Computed values

Q: What does DFT-HSE06 give for a C(O) center in rhombohedral YOF?
A: The emission width at 300 K (hole capture at charge +1) is 0.79 eV.

Q: What does DD-RSH-CAM give for Al on Nb's site in B-Nb2O5 (C2/c) (remark: a charge may not be stable)?
A: The emission width at 300 K (electron capture at charge -1) is 0.81 eV.

Task: estimate the DD-RSH-CAM result for Al on Ge's site in alpha-quartz GeO2 (P3121) (remark: this method missed its lab check on levels).
Answer: emission width at 300 K (electron capture at charge 0) 0.87 eV

Task: estimate the DD-RSH-CAM result for a Fe(Ga) center in wurtzite GaN (remark: this method missed its lab check on levels).
Answer: emission width at 300 K (hole capture at charge -1) 0.54 eV

Task: estimate the DFT-HSE06 result for C on N's site in wurtzite AlN (P63mc) (remark: not checked against measurements).
Answer: emission width at 300 K (electron capture at charge 0) 0.66 eV

Q: What does DFT-HSE06 give for a Bi(Mg) center in cubic MgO (Fm-3m, No. 225) (remark: a charge may not be stable)?
A: The emission width at 300 K (electron capture at charge +2) is 0.80 eV.

Task: estimate the DD-RSH-CAM result for a Ta(In) center in monoclinic ordered In₀.₁₂₅Al₀.₈₇₅N (Cm, No. 8) (ordered phase of the alloy).
Answer: emission width at 300 K (hole capture at charge +1) 0.64 eV

Q: What does DFT-HSE06 give for a Ru(Si) center in 4H-SiC (P6₃mc, No. 186) (at the 2b Wyckoff position with 4 C nearest neighbours, average distance 1.89 Å)?
A: The emission width at 300 K (electron capture at charge +1) is 0.37 eV.

Q: What does DD-RSH-CAM give for a Nb(Si) center in sinoite (Si₂ON₂) (remark: this method missed its lab check on levels)?
A: The emission width at 300 K (electron capture at charge +1) is 0.80 eV.

Task: estimate the DD-RSH-CAM result for P on C's site in Si2CN4 (Aea2) (remark: this method missed its lab check on levels).
Answer: emission width at 300 K (electron capture at charge 0) 0.75 eV

Task: estimate the DD-RSH-CAM result for a Mo(Ga) center in monoclinic ordered Ga₀.₁₂₅Al₀.₈₇₅N (Cm, No. 8) (ordered phase of the alloy).
Answer: emission width at 300 K (electron capture at charge +2) 0.68 eV

Q: What does DD-RSH-CAM give for a F(Se) center in orthorhombic GeAsSe (Pnna, No. 52) (remark: a charge may not be stable; this method missed its lab check on levels)?
A: The emission width at 300 K (hole capture at charge 0) is 0.45 eV.

Task: estimate the DD-RSH-CAM result for F on O's site in ZrO2 (Pca21) (on the 4a site with 3 Zr + 1 O neighbours at a mean 2.23 Å) (remark: this method missed its lab check on levels).
Answer: emission width at 300 K (hole capture at charge 0) 0.68 eV

Task: estimate the DD-RSH-CAM result for a P(Al) center in zinc-blende AlSb.
Answer: emission width at 300 K (electron capture at charge +1) 0.20 eV

Task: estimate the DFT-HSE06 result for a Mg(Sc) center in monoclinic ordered Sc₀.₁₂₅Al₀.₈₇₅N (Cm, No. 8) (ordered phase of the alloy) (remark: not checked against measurements).
Answer: emission width at 300 K (electron capture at charge 0) 0.58 eV

Q: What does DD-RSH-CAM give for Ru on Ta's site in B-Ta2O5 (C2/c)?
A: The emission width at 300 K (electron capture at charge 0) is 0.69 eV.